Formula; Case; Theory; Theoretical lowest direct bandgap [eV]
ordered MoSe0.5S1.5; sheet; HSE06@PBE; 2.242